amorphous HfO2 on monolayer MoS2, Hf atom (bonded to 5 O at 2.00 to 2.29 Å and 1 Hf at 3.79 Å; 2.0 Å from the defect's centre; 5.5 Å into the amorphous HfO2 from the interface) at an O vacancy (charge 0; 4.2 Å into the amorphous HfO2 from the interface) in a stack; HSE06 ΔSCF on HSE06+D3(BJ) geometries (remark: atoms' shifts narrowly missed their lab check; one small model of the interface; the frozen core made Hf's shifts 21% too large in test molecules); core-level Hf 4f binding-energy shift (relative to the same atom without the defect): -0.53 eV
HfO2/SiO2 (IL)/Si(110), Hf atom (bonded to 7 O at 1.99 to 2.38 Å; 1.9 Å from the defect's centre; 5.1 Å into the amorphous HfO2 from the SiO2/HfO2 interface nearest the channel's lower face) at an O vacancy (charge +2; 4.8 Å into the amorphous HfO2 from the SiO2/HfO2 interface nearest the channel's upper face) in a stack; HSE06 ΔSCF (remark: atoms' shifts narrowly missed their lab check; one small model of the interface; includes a wider rearrangement of the stack; without the defect, a final state kept from drawing electrons into an empty level; a final state kept from drawing electrons into an empty level; the frozen core made Hf's shifts 21% too large in test molecules); core-level Hf 4f binding-energy shift (relative to the same atom without the defect): 0.56 eV
amorphous SiO2 with an amorphous Hf0.5Zr0.5O2 overlayer, Hf atom (bonded to 5 O at 1.96 to 2.32 Å and 1 Zr at 3.63 Å; 2.1 Å from the defect's centre; 0.9 Å into the amorphous Hf0.5Zr0.5O2 from the interface) at an O vacancy (charge 0; 2.7 Å into the amorphous Hf0.5Zr0.5O2 from the interface) in a stack; r²SCAN ΔSCF on HSE06 geometries (remark: atoms' shifts narrowly missed their lab check; one small model of the interface; the frozen core made Hf's shifts 21% too large in test molecules); core-level Hf 4f binding-energy shift (relative to the same atom without the defect): -0.79 eV
amorphous InGaZn4O7 with an amorphous HfO2 overlayer, Hf atom (bonded to 6 O at 2.01 to 2.28 Å; 2.1 Å from the defect's centre; 3.8 Å into the amorphous HfO2 from the interface) at an O vacancy (charge 0; 3.1 Å into the amorphous HfO2 from the interface) in a stack; r²SCAN ΔSCF on HSE06 geometries (remark: atoms' shifts narrowly missed their lab check; one small model of the interface; includes a wider rearrangement of the stack; the frozen core made Hf's shifts 21% too large in test molecules); core-level Hf 4f binding-energy shift (relative to the same atom without the defect): -0.79 eV
amorphous Al2O3 with an amorphous HfO2 overlayer, Hf atom (bonded to 1 H at 1.98 Å and 5 O at 2.00 to 2.16 Å; bonded to the added H; 0.9 Å into the amorphous HfO2 from the interface) at interstitial H (charge -1; 2.3 Å into the amorphous HfO2 from the interface) in a stack; PBEsol ΔSCF on HSE06 geometries (remark: atoms' shifts narrowly missed their lab check; one small model of the interface; the frozen core made Hf's shifts 21% too large in test molecules); core-level Hf 4f binding-energy shift (relative to the mean line inside the amorphous HfO2 without the defect): -0.52 eV; initial-state part of the Hf 4f shift (relative to the mean line inside the amorphous HfO2 without the defect): -0.61 eV; final-state (screening) part of the Hf 4f shift (relative to the mean line inside the amorphous HfO2 without the defect): 0.09 eV
monoclinic HfO2(001) on amorphous SiO2, Hf atom (bonded to 6 O at 2.03 to 2.24 Å and 1 Si at 3.08 Å; 2.1 Å from the defect's centre; 1.0 Å into the monoclinic HfO2 from the interface) at an O vacancy (charge 0; 0.6 Å into the amorphous SiO2 from the interface) in a stack; PBEsol ΔSCF on HSE06 geometries (remark: atoms' shifts narrowly missed their lab check; one small model of the interface; the frozen core made Hf's shifts 21% too large in test molecules); core-level Hf 4f binding-energy shift (relative to the same atom without the defect): -0.02 eV; initial-state part of the Hf 4f shift (relative to the same atom without the defect): 0.18 eV; final-state (screening) part of the Hf 4f shift (relative to the same atom without the defect): -0.20 eV
a-HfO2/1L-WSe2 heterostructure, Hf atom (bonded to 5 O at 2.00 to 2.11 Å; 2.0 Å from the defect's centre; 6.2 Å into the amorphous HfO2 from the interface) at an O vacancy (charge 0; 6.4 Å into the amorphous HfO2 from the interface) in a stack; PBEsol ΔSCF on HSE06+D3(BJ) geometries (remark: atoms' shifts narrowly missed their lab check; one small model of the interface; the frozen core made Hf's shifts 21% too large in test molecules); core-level Hf 4f binding-energy shift (relative to the same atom without the defect): -0.36 eV; initial-state part of the Hf 4f shift (relative to the same atom without the defect): -0.01 eV; final-state (screening) part of the Hf 4f shift (relative to the same atom without the defect): -0.35 eV
MIM structure with a monoclinic HfO2(010) dielectric, TiN(001) electrodes and 7.5 × 10¹⁴ cm⁻² of excess O, Hf atom (bonded to 6 O at 1.99 to 2.17 Å; 2.0 Å from the defect's centre; 3.1 Å into the monoclinic HfO2(010) from the electrode's outer plane) at an O vacancy (4.1 Å into the monoclinic HfO2(010) from the electrode's outer plane) in a stack; PBEsol ΔSCF on r²SCAN geometries (remark: atoms' shifts narrowly missed their lab check; one small model of the interface; includes a wider rearrangement of the stack; atoms move off their sites; the defect has rebonded away from its first site; a lower structure may be missing; the shift's zero is unsure by a few tenths of an eV; the frozen core made Hf's shifts 21% too large in test molecules); core-level Hf 4f binding-energy shift (relative to the mean line 3 to 5.5 Å from the metal in the monoclinic HfO2(010) without the defect): 0.12 eV; initial-state part of the Hf 4f shift (relative to the mean line 3 to 5.5 Å from the metal in the monoclinic HfO2(010) without the defect): 0.14 eV; final-state (screening) part of the Hf 4f shift (relative to the mean line 3 to 5.5 Å from the metal in the monoclinic HfO2(010) without the defect): -0.02 eV
HfO2/SiO2 bilayer on (001)-oriented Si0.75Ge0.25 epitaxially strained to the Si lattice, Hf atom (bonded to 5 O at 1.96 to 2.18 Å; 0.7 Å into the amorphous SiO2 from the SiO2/HfO2 interface nearest the channel's upper face) in a stack; HSE06 ΔSCF (remark: atoms' shifts narrowly missed their lab check; one small model of the interface; the alloy is an ordered stand-in; a final state kept from drawing electrons into an empty level; the frozen core made Hf's shifts 21% too large in test molecules; includes this model's interface dipole); core-level Hf 4f binding-energy shift (relative to the mean line inside the amorphous HfO2): 0.69 eV
amorphous In3GaZn2O8 with an amorphous HfO2 overlayer, Hf atom (bonded to 6 O at 1.96 to 2.41 Å; 2.1 Å from the defect's centre; 5.2 Å into the amorphous HfO2 from the other interface) at an O vacancy (charge 0; 5.5 Å into the amorphous HfO2 from the interface) in a stack; HSE06 ΔSCF (remark: atoms' shifts narrowly missed their lab check; one small model of the interface; the frozen core made Hf's shifts 21% too large in test molecules); core-level Hf 4f binding-energy shift (relative to the mean line inside the amorphous HfO2 without the defect): -1.13 eV
α-quartz GeO2 (P3121), Hf on Ge's site next to P on Ge's site, charge +1, atom: Hf with 4 O at 1.92 to 2.01 Å, part of the defect; HSE06 ΔSCF on r²SCAN geometries (remark: such values missed their lab check, which had only other elements; the frozen core may make Hf's shifts 10 to 20% too large); core-level Hf 4f binding-energy shift (relative to Hf on Ge's site at charge 0): 1.02 eV
Ti3AlC–monoclinic HfO2–Ti3AlC junction with all three layers (001)-oriented, Hf atom (bonded to 5 O at 1.97 to 2.30 Å and 1 B at 2.58 Å; bonded to the added B; 2.6 Å into the monoclinic HfO2(001) from the electrode's outer plane) at interstitial B (0.6 Å outside the electrode's outer plane) in a stack; PBEsol ΔSCF on r²SCAN geometries (remark: atoms' shifts narrowly missed their lab check; one small model of the interface; the stack's own moments are left out; without the defect, a final state screened by an electron from the metal, up to 1 eV under the poorly screened one; a final state screened by an electron from the metal, up to 1 eV under the poorly screened one; the frozen core made Hf's shifts 21% too large in test molecules); core-level Hf 4f binding-energy shift (relative to the same atom without the defect): 0.08 eV; initial-state part of the Hf 4f shift (relative to the same atom without the defect): -0.07 eV; final-state (screening) part of the Hf 4f shift (relative to the same atom without the defect): 0.15 eV